At the r2SCAN level, rock-salt ScN (Fm-3m) (+4.5% uniaxial strain along [111], other dimensions held) shows an E_strain of 31.52 meV/atom and a stress along the uniaxial loading direction (positive for tension) of 19.38 GPa.
At the MACE-MPA-0 (machine-learned potential) level, ordered PbZr0.5Ti0.5O3 (No. 8) ((010)-plane biaxial strain: -1.5%) shows an E_strain of 4.241 meV/atom and a mean biaxial stress (tension positive) of -3.131 GPa.
At the r2SCAN level, Ag2CdSe4Si (No. 121) (uniaxial strain ε = +0.5% along [001]) shows an E_strain of 0.061 meV/atom and a stress along the uniaxial loading direction (positive for tension) of 0.151 GPa.
At the GFN1-xTB (tight binding) level, B3InN4 (No. 215) ((111) biaxial strain, ε∥ = +2%, ε⊥ = 0) shows an E_strain of 11.50 meV/atom and a mean biaxial stress (tension positive) of 10.76 GPa.
At the PET-OMat-S (machine-learned potential) level, CaLa2Zn intermetallic (No. 123) ((100)-plane biaxial strain: -0.8%) shows an E_strain of 0.559 meV/atom and a mean biaxial stress (tension positive) of -0.336 GPa.
According to r²SCAN+rVV10, cadmium cyanamide (CdCN2) (No. 166) (+1.5% uniaxial deformation along [11-20], cell otherwise fixed) has an E_strain of 1.116 meV/atom and a stress along the uniaxial loading direction (positive for tension) of 1.806 GPa.
At the rVV10 level, aluminum gallium tin iodide (AlGaSnI6) (No. 146) (+1% uniaxial deformation along [1-100], cell otherwise fixed) shows an E_strain of 0.316 meV/atom and a stress along the uniaxial loading direction (positive for tension) of 0.243 GPa.
At the r2SCAN level, monoclinic scandia (+1.5% uniaxial deformation along [001], cell otherwise fixed) shows an E_strain of 2.867 meV/atom and a stress along the uniaxial loading direction (positive for tension) of 5.399 GPa.
At the SCAN level, hexagonal diamond silicon ((11-20) biaxial strain, ε∥ = +2%, ε⊥ = 0) shows an E_strain of 12.17 meV/atom and a mean biaxial stress (tension positive) of 4.689 GPa.
According to rVV10, Al2In2NP3 (No. 25) (uniaxial strain ε = +3% along [010]) has an E_strain of 6.617 meV/atom and a stress along the uniaxial loading direction (positive for tension) of 3.357 GPa.
At the PBEsol level, ordered Hg0.5Zn0.5Te (No. 115) ((001) biaxial strain, ε∥ = +3%, ε⊥ = 0) shows an E_strain of 15.43 meV/atom and a mean biaxial stress (tension positive) of 2.544 GPa.
At the HSE12s level, L21 AlCo2Mn ((001) biaxial strain, ε∥ = +1.6%, ε⊥ = 0) (remark: doubtful) shows an E_strain of 4.695 meV/atom and a mean biaxial stress (tension positive) of 3.236 GPa.